[r²SCAN+rVV10] a 6-atom Au cluster on α-cristobalite SiO2(101) with 2.4 OSiMe3 and 2.4 OH per nm², unreacted with the surface (remark: this method missed its lab check; may include a change of the surface itself; an atom lies within the surface; the flat form may be barely stable, or a saddle; the flat form isn't level): energy of the heaped or upright form less the flat-lying form = -0.40 eV